DFT results

zinc blende silicon carbide, Vac_{Si}–N_{C} center, 3C, charge state -1, point group C3v | RPBE at r²SCAN's lattice | average distance between the defect N atom and 3 neighboring Si atoms: 1.778 Å